Computed values

* Mn3Cs2N2Se [P6/mmm]: MACE-MPA-0 (machine-learned potential) (remark: not the ground state) lowest optical phonon frequency at Γ (imaginary shown as negative) -198.6 1/cm
* TaNbP2 [P3m1]: DFT-PBE (remark: doubtful) near-Fermi-level density of states (DOS, window half-width ≈ 0.2 eV) 0.422 states/eV per atom
* ordered Mg0.5Cd0.5Te [P-4m2]: DFT-PBEsol E_f -0.60 eV/atom
* Ba3TiO5 [I4/mcm], at 4 GPa: DFT-PBE (remark: doubtful) me* 1.35 m_e
* TiSiO4 [Cmmm], (010) biaxial strain, ε = +0.8%: DFT-PBE (remark: without LO-TO splitting) highest Γ-point phonon frequency 815 1/cm
* InMgGe [F-43m]: revPBE near-Fermi-level density of states (DOS, window half-width ≈ 0.2 eV) 0.607 states/eV per atom, Fermi velocity averaged over the Fermi surface 8.031 10⁵ m/s
* GdPd3 [Pm-3m]: DFT-PBE (remark: doubtful) near-Fermi-level density of states (DOS, window half-width ≈ 0.2 eV) 0.412 states/eV per atom, spin polarisation of the electronic states near the Fermi level 0.00 %
* rocksalt LaAs [Fm-3m], +1% strain applied along the [111] axis: PET-OMAD-S (machine-learned potential) lowest optical phonon frequency at Γ (imaginary shown as negative) 108.4 1/cm
* Al6PAs3Sb2 [P3m1]: DFT-PBE average volume per atom 25.2 Å³ per atom
* ordered NaBr0.75Cl0.25 [Pm-3m], +2% biaxial strain parallel to (001), zero out-of-plane strain: DFT-r2SCAN harmonic mean of the directional hole effective masses 1.142 m_e, strain-induced change in total energy 3.664 meV/atom, average in-plane stress (tensile positive) 1.204 GPa
* NbSSe [P-3m1]: vdW-DF-cx E_f -1.15 eV/atom
* Ti2SrBaO6 [P4/mmm]: RPBE (remark: doubtful: it includes the strain energy of another functional's geometry) E_f -3.09 eV/atom
* Ti4HfC2N3 [R3m], (0001) biaxial strain, ε = -0.5%: DFT-PBEsol near-Fermi-level density of states (DOS, window half-width ≈ 0.2 eV) 0.281 states/eV per atom, strain-induced change in total energy 0.976 meV/atom, average in-plane stress (tensile positive) -3.004 GPa
* Ru2GdGe2 [I4/mmm], (001) biaxial strain, ε = +0.5%: r²SCAN+rVV10 near-Fermi-level density of states (DOS, window half-width ≈ 0.2 eV) 0.490 states/eV per atom, spin polarisation of the electronic states near the Fermi level -4.72 %, maximum site-projected spin moment 6.832 μ_B
* InAg [P-6m2]: DFT-PBEsol resistivity–mean free path product in the basal plane 10.72 10⁻¹⁶ Ω m², c-axis resistivity–mean free path product 11.62 10⁻¹⁶ Ω m²
* TiHfSiGe [Pm]: PET-OMat-S (machine-learned potential) Hill shear modulus 75.75 GPa, VRH-averaged elastic modulus E 191.9 GPa, Poisson's ratio from the Hill-averaged bulk and shear moduli 0.267, vL (polycrystal) 5.416 km s⁻¹, transverse wave speed cT in a polycrystalline solid 3.056 km s⁻¹, Debye temperature ΘD from the average sound velocity 395.6 K
* cubic CdSe [F-43m]: DFT (LDA) calculated Eg^dir 0.319 eV; vs measured: band gap = 1.7 eV (sphalerite, 300 K, direct)
* ordered Zr0.5Ti0.5O2 [Pnc2]: DFT-PBEsol E_f -3.32 eV/atom; vs measured: ZrTiO4 (Pbcn): formation enthalpy = -2024.1 kJ/mol (298 K)
* V2STe2 [P-6m2]: r²SCAN+rVV10 calculated band gap Eg 0.00 eV
* NiTiSi2 [P4/mmm]: WC (remark: doubtful: it includes the strain energy of another functional's geometry) E_f -0.57 eV/atom
* Sc2LuN3 [Immm], +2.4% strain applied along the [001] axis: DFT-r2SCAN strain-induced change in total energy 7.681 meV/atom, uniaxial stress (+ tensile, − compressive) 8.770 GPa
* AlSc3YN5 [Cm]: PET-OMAD-S (machine-learned potential) average volume per atom 11.3 Å³ per atom
* GeBi3SbTe7 [P3m1]: HSE06@PBE (remark: doubtful: the step to a band edge, which was taken from another method's bands, may not hold here) calculated band gap Eg 0.53 eV
* TiLaNO2 [Pmma], pressurized to 15 GPa: MACE-MPA-0 (machine-learned potential) average volume per atom 11.6 Å³ per atom
* Cu2MgSnS4 [I-4], +3% biaxial strain in the (001) plane, other dimensions held: DFT-PBE strain-induced change in total energy 14.47 meV/atom, average in-plane stress (tensile positive) 3.551 GPa
* GeSiO4 [I-4], +1.5% biaxial strain in the (110) plane, other dimensions held: HSE06@PBE calculated Eg^dir 6.310 eV
* ordered Sc0.8In0.2N [Immm]: DFT (LDA) me* 0.29 m_e
* α-GeTe, +1% strain applied along the [11-20] axis: DFT-PBEsol lowest optical phonon frequency at Γ (imaginary shown as negative) 62.03 1/cm
* MoWCa2O8 [C2]: DFT-PBE (remark: doubtful) harmonic mean of the directional hole effective masses 3.550 m_e
* cubic TiPbO3: PW91 calculated band gap Eg 1.63 eV
* VTaAl2O8 [Cm]: DFT-PBE average volume per atom 11.6 Å³ per atom
* Co2CS [Pmn21], (010) biaxial strain, ε = -0.5%: DFT-PBE unit cell dimension a 2.749 Å, unit cell dimension b 6.201 Å, ρ 6.079 g/cm^3, mean nearest-neighbour distance 1.966 Å, shortest C–neighbor distance in the first coordination shell 1.830 Å, distance from C to its farthest first-shell neighbor 1.969 Å